Computed values

delta-hafnium nitride, compare: structure; RPBE against the same structure relaxed again; ΔE (RPBE) relative to the lower-lying structure in the trial report 24 meV atom⁻¹
DyTl [Pm-3m], compare: structure; RPBE against the same structure relaxed again; ΔE (RPBE) relative to the lower-lying structure in the trial report -16 meV atom⁻¹
SrGa2Ge2O8 [C2/c], compare: structure; RPBE against the same structure relaxed again; ΔE (RPBE) relative to the lower-lying structure in the trial report 18 meV atom⁻¹
monoclinic cobalt monogermanide, compare: structure; RPBE against the same structure relaxed again; ΔE (RPBE) relative to the lower-lying structure in the trial report 4 meV atom⁻¹